Calculations on orthorhombic GaNiCa2O5 (Ima2) with r²SCAN yield a largest atomic moment of 1.01 μB, a magnetisation of 0.11 T, a size of the spin polarisation at Fermi level of 100 % and a lead of parallel spins over the best other order of 17 meV per magnetic atom.